Calculated properties

formula  case  functional  remark  result
amorphous InGaZnO4 (cooled at 270 K/ps)  O atom (of those within 4 Å) whose 1s level changes most at an O vacancy (charge 0)  LAK with a full core hole on r2SCAN geometries  such values missed their lab check; a learned potential made the glass; some sites aren't minima in HSE06; some sites include a lasting rearrangement of the glass  center of gravity of the O K-edge absorption spectrum between 528 and 548 eV (broadened by 1 eV, calibrated against the measured peak of ZnO, highest of 16 sites) 538.85 eV; site-to-site scatter of the normalized first moment of the O K-edge absorption spectrum (1σ, 16 sites) 0.20 eV; O K-edge XANES onset energy shift with respect to the same atom in the defect-free host, 16-site average -0.41 eV; lowest value over 16 sites of the oxygen K-edge X-ray absorption onset shift, referenced to the same atom without the defect -1.03 eV; change in onset energy of an atom's O K-edge absorption on introducing the defect, highest of 16 sites 0.00 eV; 1σ scatter of the energy shift of the O K-edge XAS onset over 16 sites 0.28 eV
amorphous indium gallium zinc oxide with an atomic ratio of In:Ga:Zn = 5:1:3  hydroxyl's O at interstitial H (charge +1)  LAK with a full core hole on r2SCAN geometries  such values missed their lab check; a learned potential made the glass; some sites aren't minima in HSE06; some sites include a lasting rearrangement of the glass  centroid of the O K-edge X-ray absorption spectrum between 528 and 548 eV, broadened by 1 eV, aligned to the experimental peak of ZnO and averaged over 16 sites 539.30 eV; center of gravity of the O K-edge absorption spectrum between 528 and 548 eV (broadened by 1 eV, calibrated against the measured peak of ZnO, lowest of 16 sites) 538.80 eV; center of gravity of the O K-edge absorption spectrum between 528 and 548 eV (broadened by 1 eV, calibrated against the measured peak of ZnO, highest of 16 sites) 539.75 eV; site-to-site scatter of the normalized first moment of the O K-edge absorption spectrum (1σ, 16 sites) 0.27 eV; O K-edge XANES centroid over 528–548 eV, mean of the 6 sites coordinated to 2 In and 1 Zn, with 1 eV broadening and energies calibrated to the measured ZnO peak 539.15 eV; mean O K-edge centroid energy for O bonded to 3 In (5 sites, 528–548 eV window, 1 eV broadening, calibrated against the experimental ZnO peak) 539.41 eV